Calculated properties

Formula & Symmetry & Case & Method & Remark & Hole mass (harmonic mean over directions) [m_e] \\
\hline
Ge$_{5}$H$_{10}$N$_{2}$Te$_{2}$ & C2/c & P = 6 GPa & rVV10 & - & 0.884 \\
GeIF3 & Cmc21 & at 3 GPa & optB88-vdW & doubtful & 1.341 \\
beta-BeO & - & -1% [100] uniaxial strain & DFT (LDA) & - & 1.191 \\
Ne & Fm$\bar{3}$m & - & rVV10 & doubtful: two programs disagree under rVV10 & 5.577 \\